PBEsol + transition-state theory with r2SCAN vibrations run on HfSi [Pnma, No. 62], stoichiometric compound (remark: the same calculation in r2SCAN missed its lab check on diffusion in compounds; a lower path may exist) finished: Ea of Hf net-transport diffusivity (not tracer) at 300 °C, ∥ c = 6.17 eV, log₁₀ of the c-axis Hf diffusivity for net mass transport (not the tracer diffusivity) in cm²/s at 100 °C = -83.3, log₁₀ of the c-axis Hf diffusivity for net mass transport (not the tracer diffusivity) in cm²/s at 300 °C = -54.2, log₁₀ of the c-axis Hf diffusivity for net mass transport (not the tracer diffusivity) in cm²/s at 400 °C = -46.2